Simulation summary

Task: estimate the HSE06 result for the barium palladium telluride Ba2PdTe in No. 166.
Answer: bulk modulus 28 GPa

Task: estimate the PET-OMAD-S (machine-learned potential) result for the zirconium indium silicide Zr6InSi in No. 187.
Answer: bulk modulus 109 GPa

Task: estimate the PET-OMat-S+D3(BJ) (machine-learned potential) result for the zirconium tin telluride ZrSnTe4 in No. 36.
Answer: bulk modulus 32 GPa

Q: What does SevenNet-0 (machine-learned potential) give for the iron nitride Fe3N2 in No. 167?
A: The bulk modulus is 176 GPa.